InGaZnO₄ (amorphous, quench rate = 3 K/ps), O atom (bonded to 2 In and 2 Zn at 1.94 to 2.27 Å), defect-free quenched configuration #5 by r2SCAN with semicore states (remark: such values missed their lab check; a learned potential made the glass) → ¹⁷O quadrupolar coupling constant C_Q 2.43 MHz
SiO₂(101) surface (α-cristobalite) bearing 4.9 OH/nm² as single silanols, reaction O-Zr(NMe2)3* + H2O + H2O → O-Zr(NMe2)2(OH)* + HNMe2 + H2O (co-reactant's ligand exchange; following O-H* + Zr(NMe2)4 → O-Zr(NMe2)3* + HNMe2; the grafted Zr is bonded to one O and one OH of the surface), 1.63 nm² simulation cell by rev-vdW-DF2//r2SCAN+rVV10 (remark: not checked against measurements) → coadsorption energy of the two molecules prior to reaction (negative when bound) -1.12 eV, net reaction energy including product desorption, from separated reactants to separated products -0.56 eV, E(adsorbed products) − E(separated reactants), before desorption -1.49 eV, total desorption energy of the two gaseous products 0.93 eV
a-InGaZnO (In:Ga:Zn = 10:1:1), In atom (neighbours O at 2.04, 2.06, 2.07 and 2.08 Å; nearest metal Ga at 2.93 Å; 2.25 Å from the defect) at an O vacancy (charge +1; the missing O was bonded to 3 In; nearest metals In at 2.0 Å, In at 2.2 Å, In at 2.3 Å, In at 3.1 Å and In at 3.6 Å) by HSE06 on r2SCAN geometries (remark: a learned potential made the glass; it may ionize in a larger cell; this form is never the stable one in HSE06) → integrated s spin density within the atom's PAW sphere 0.014 electrons, p contribution to the atom's net spin in its projector augmented-wave (PAW) sphere 0.014 electrons, d-projected spin population within the atomic PAW sphere 0.007 electrons
amorphous HfO₂ with 6.7×10¹⁴ OH/cm², reaction OH* + SiMe3(NHSiMe3) → hmds* + H2O (SiMe3(NHSiMe3) = hexamethyldisilazane), 1.19 nm² slab cell, gas phase at 10 Pa by transition-state theory on rev-vdW-DF2//r2SCAN+rVV10 (remark: this method missed its lab check on sticking probabilities; one patch of a glass that a learned potential made; with estimated vibrations) → log10 of net reaction events per site per second at 150 °C, disregarding competing reactions -11.2, log10 of net reaction events per site per second at 250 °C, disregarding competing reactions -9.4, log10 of net reaction events per site per second at 350 °C, disregarding competing reactions -8.1, log10 of net reaction events per site per second at 450 °C, disregarding competing reactions -7.2
c-[C(CH₂CH₂)CHCHCHCH]* + O* → c-[C(CHCH₂)CHCHCHCH]* + OH* on Mo(110) by rev-vdW-DF2 (remark: this method missed its lab check) → transition-state energy relative to the separately adsorbed reactants 1.14 eV
bare W(110), reaction SiH2(NEt2)2 → SiH(NEt2)2* + H* (SiH2(NEt2)2 = bis(diethylamino)silane) at a full inhibitor layer of butanethiol (bound by BuSH → C4H9* + S* + ½ H2; 2.7 per nm²), 1.48 nm² cell by optB88-vdW//r2SCAN+rVV10 (remark: not checked against measurements; the inhibitors move aside, over an unknown barrier) → ΔEr for forming the adsorbed products from the non-interacting reactants -0.96 eV
binding of neutral C₃H₄O₄ to [Ti(OH)₄(H₂O)₂] in water yielding [TiO(C₃H₂O₄)(H₂O)₃] and 2 H₂O, ligand, in any protonation state: malonate by PBE0-D3(BJ)/SMD//B3LYP-D4 with no outer waters (remark: not checked against measurements, and ωB97M-V/SMD's mean absolute error on binding constants is 8.1 log units) → common logarithm of the reaction equilibrium constant at 25 °C 8.6
amorphous gallium zinc oxide (Ga:Zn = 1:2 in atomic ratio) with interstitial oxygen, at a site where it rests at charge 0 as a peroxide ion, with O bonded to Zn at 1.97 Å, Zn at 2.04 Å, Zn at 2.20 Å, and O bonded to Zn at 2.01 Å, Ga at 2.20 Å, Zn at 2.50 Å by DD-PBE0 (remark: a learned potential made the glass; not checked against measurements, and a related check on crystals missed; a single hole may be bound too weakly; one site in one model; includes a lasting rearrangement of the glass) → (-1/-2) double acceptor level below the conduction band 1.66 eV, (-1/-2) double acceptor level above the valence band 2.37 eV
the gas-phase reaction HfCp(NMe2)3 + NH3 → Hf(NH2)(NMe2)3 + CpH by ωB97M(2)//PBE0-D3(BJ) (remark: not checked against measurements) → molar enthalpy of reaction, Δ_rH_m, at 298 K 96.4 kJ mol⁻¹
amorphous Ta₂O₅ with 4.7×10¹⁴ OH/cm², reaction O-H* + MoOCl4 → O-MoOCl3* + HCl, 1.27 nm² periodic slab model by optB88-vdW//r2SCAN+rVV10 (remark: r2SCAN+rVV10 missed its lab check on barriers; a lower path may exist; a proton moves first, over the path's highest saddle; one patch of a glass that a learned potential made; the slab has a lower form) → transition-state energy of a proton's move on adsorption (relative to the separated reactants) -1.24 eV
Zn(C2H5)(hfac) adsorbed on Ru(0001), hfac: hexafluoroacetylacetonate by optB88-vdW//rev-vdW-DF2 (remark: the same calculation in rev-vdW-DF2 missed its lab check on binding energies) → G_ads (harmonic), 10 Pa, 200 °C -1.47 eV, G_ads (harmonic), 10 Pa, 300 °C -1.15 eV, G_ads (harmonic), 10 Pa, 400 °C -0.83 eV
amorphous Si3N4 with 4.3 NH2 and 4.3 NH per nm², dicarbonyl(cyclopentadienyl)cobalt adsorbed, 1.16 nm² cell by transition-state theory on HSE06-D3(BJ)//r2SCAN+rVV10 (remark: not checked against measurements; one patch of a glass that a learned potential made; the slab has a lower form) → Arrhenius activation energy of molecular desorption at 250 °C 0.70 eV, log10 of the rate coefficient for molecular desorption in s⁻¹ at 150 °C 8.6, log10 of the rate coefficient for molecular desorption in s⁻¹ at 250 °C 10.3, log10 of the rate coefficient for molecular desorption in s⁻¹ at 350 °C 11.3, log10 of the rate coefficient for molecular desorption in s⁻¹ at 450 °C 12.1